{"formula": "hexagonal GaN", "case": "In atom occupying a Ga lattice site neighboring a Li atom occupying a Ga lattice site, charge -1, spin 1/2, about Cs symmetry, nucleus: N with 2 Ga at 1.88 Å, 1 Li at 1.95 Å and 1 In at 2.08 Å, 3.24 Å from the atom with the most spin", "xc": "DD-PBE0 on HSE06 geometries", "isotropic ¹⁴N hyperfine coupling a [MHz]": 5.07, "axial ¹⁴N hyperfine coupling b (A∥ = a + 2b) [MHz]": 2.90, "quadrupole coupling eQVzz/h of ¹⁴N [MHz]": -1.71, "net spin on the atom (in its Voronoi cell) [electrons]": 0.055}
{"formula": "wurtzite AlN", "sg": "P63mc, hexagonal", "case": "Ge atom occupying an Al lattice site neighboring a vacant N site, charge +1, spin 1/2, about Cs symmetry, nucleus: N with 4 Al at 1.86 to 1.92 Å, 4.36 Å from the atom with the most spin, mean of 2 alike", "xc": "r²SCAN on HSE06 geometries", "remark": "in a test radical the isotropic part was over 25% off the all-electron value", "isotropic ¹⁴N hyperfine coupling a [MHz]": 9.82, "axial ¹⁴N hyperfine coupling b (A∥ = a + 2b) [MHz]": 1.30}
{"formula": "β-Si3N4", "case": "Ag interstitial, charge -2, spin 1/2, about Cs symmetry, nucleus: N with 3 Si at 1.73 to 1.77 Å, 3.38 Å from the atom with the most spin, mean of 2 alike", "xc": "PBEsol on HSE06 geometries", "remark": "this charge is never the stable one", "isotropic ¹⁴N hyperfine coupling a [MHz]": 6.65, "axial ¹⁴N hyperfine coupling b (A∥ = a + 2b) [MHz]": 1.06, "quadrupole coupling eQVzz/h of ¹⁴N [MHz]": -2.13, "net spin on the atom (in its Voronoi cell) [electrons]": 0.025}
{"formula": "c-BN", "case": "Be atom occupying a B lattice site neighboring the H interstitial, charge -1, spin 1/2, about C3v symmetry, nucleus: N with 4 B at 1.56 to 1.58 Å, 3.09 Å from the atom with the most spin, mean of 3 alike", "xc": "hybrid DFT (HSE06)", "remark": "this charge is never the stable one", "isotropic ¹⁴N hyperfine coupling a [MHz]": 7.99, "axial ¹⁴N hyperfine coupling b (A∥ = a + 2b) [MHz]": 0.21, "quadrupole coupling eQVzz/h of ¹⁴N [MHz]": -0.06, "net spin on the atom (in its Voronoi cell) [electrons]": 0.004, "net s spin on the atom (in its PAW sphere) [electrons]": 0.002, "net p spin on the atom (in its PAW sphere) [electrons]": 0.001}